First-principles data

We ran LDA on the niobium chromium aluminum silicide Nb3CrAl2Si2 (P3m1, no. 156) and found that its DOS near EF (about ±0.2 eV) is 0.641 states/eV per atom.